When Zn2SnSiN4 [I-4, tetragonal] is calculated with DFT (r2SCAN), the strongest infrared line wavenumber is 608 1/cm, the maximum IR mode intensity is 2015 km/mol, the IR intensity summed over all modes is 7636 km/mol and the highest polar LO phonon frequency is 882 1/cm.
We ran r2SCAN+U and HSE06 on BaCo2F6 [P-31m, trigonal] and found that its strongest infrared line wavenumber is 345 1/cm, its maximum IR mode intensity is 1133 km/mol, its IR intensity summed over all modes is 1926 km/mol and its highest polar LO phonon frequency is 467 1/cm.
We ran DFT (r2SCAN) on BaTi5O11 (barium pentatitanate) [P21/c, monoclinic] and found that its strongest infrared line wavenumber is 212 1/cm, its maximum IR mode intensity is 1872 km/mol, its IR intensity summed over all modes is 29856 km/mol and its highest polar LO phonon frequency is 866 1/cm.
When CrPO4 [Imma] is calculated with r2SCAN+U and HSE06, the strongest infrared line wavenumber is 1171 1/cm, the maximum IR mode intensity is 1132 km/mol, the IR intensity summed over all modes is 5326 km/mol and the highest polar LO phonon frequency is 1295 1/cm.
We ran DFT (r2SCAN) on Ag2AlAsS4 [P1] and found that its strongest infrared line wavenumber is 503 1/cm, its maximum IR mode intensity is 519 km/mol, its IR intensity summed over all modes is 2636 km/mol and its highest polar LO phonon frequency is 526 1/cm.
When cubic perovskite cesium magnesium fluoride is calculated with DFT (r2SCAN), the strongest infrared line wavenumber is 267 1/cm, the maximum IR mode intensity is 1161 km/mol, the IR intensity summed over all modes is 1270 km/mol and the highest polar LO phonon frequency is 436 1/cm.
When Mg2HgSe3 [Cc, monoclinic] is calculated with r2SCAN+rVV10 and r2SCAN, the strongest infrared line wavenumber is 282 1/cm, the maximum IR mode intensity is 308 km/mol, the IR intensity summed over all modes is 1520 km/mol and the highest polar LO phonon frequency is 325 1/cm.
When CaFeOS [P63mc, hexagonal] is calculated with r2SCAN and HSE06, the strongest infrared line wavenumber is 342 1/cm, the maximum IR mode intensity is 746 km/mol, the IR intensity summed over all modes is 2366 km/mol and the highest polar LO phonon frequency is 684 1/cm.